First-principles data

We ran DFT-LDA on KBiTeSe (R3m) and found that its calculated VBM–CBM gap is 0.97 eV.

When YSn2N3 (I4/mmm) is calculated with r2SCAN meta-GGA, the V/N is 14.4 Å³/atom.

We ran PBE0-1/3+SOC on ordered Mg0.4Cd0.2Zn0.4Se (I-4m2) and found that its calculated lowest direct bandgap is 3.538 eV.

When Rb2PdF2Cl2 (Pmm2) is calculated with r2SCAN meta-GGA (remark: doubtful), the effective mass of electrons is 1.57 m0.

When SrAuZnSi2 (I-4m2) is calculated with SevenNet-l3i5 (machine-learned potential), the softest optical mode frequency at q = 0 (negative if unstable) is 38.81 cm^-1.

We ran DFT-LDA on CaPd2Sn (C2/m) and found that its density of states within about 0.4 eV of the Fermi energy is 0.478 states/eV per atom.

We ran r2SCAN meta-GGA on CsRbLi2S2 (P4mm) and found that its V/N is 25.0 Å³/atom.

We ran WC on Fe5Co (P-62m) and found that its density of states within about 0.4 eV of the Fermi energy is 1.372 states/eV per atom.

When Ca2O2BrCl2 (C2/m) is calculated with DFT-LDA, the formation energy from the elements is -2.12 eV/atom.

We ran DFT (PBEsol) on Co3CuAl4 (P4/mmm) and found that its bulk modulus K is 175 GPa.

When tetragonal SiS2 (I-42d) (biaxially strained by +0.8% in the (001) plane) is calculated with HSE06 hybrid DFT, the calculated lowest direct bandgap is 4.391 eV.

When ordered NaBeAs0.5P0.5 (Imma) is calculated with r2SCAN-L, the hole conductivity effective mass (directional harmonic mean) is 0.370 m0 and the mixing energy relative to NaBeP and NaBeAs in the P4/nmm structure is 1.079 meV per atom.

When NaYAs2O7 (C2) (+1% axial strain in the [100] direction) is calculated with DFT (PBEsol), the strain energy E_s is 0.361 meV per atom and the uniaxial tensile stress (negative in compression) is 0.801 GPa.

We ran r2SCAN meta-GGA on CuHg2AlS4 (I-42m) and found that its softest optical mode frequency at q = 0 (negative if unstable) is 41.67 cm^-1.

We ran MACE-MPA-0 (machine-learned potential) on cubic BaSnO3 (Pm-3m) and found that its formation energy from the elements is -2.33 eV/atom.

We ran HSE06 hybrid DFT on Ga4AlN4As (I-4m2) and found that its V/N is 13.0 Å³/atom.